Task: estimate the GGA-PBEsol result for Mn incorporated on the Ru sublattice (Mn_Ru) (14-fold site) in tetragonal Ru2PtNiAl4 (space group P4mm, tetragonal) (1 of 8 replaced).
Answer: energy of substitution 0.87 eV